Compound; Symmetry; Case; Functional; Result
high-pressure clinoenstatite (MgO₃Si); -; phosphorus substituting for silicon, in the growth limit that most favours this defect; r2SCAN with HSE06 band edges; "ΔEf(q = +1) with the Fermi energy at the VBM -2.78 eV; ΔEf(q = 0) with the Fermi energy at the VBM 1.95 eV; ΔEf(q = -1) with the Fermi energy at the VBM 6.99 eV"
FeN₂ (iron nitride); Pnnm; (100)-oriented surface, N-terminated, with Fe beneath; DFT-r2SCAN; Δz of surface N (positive away from the slab center) 1.93 Å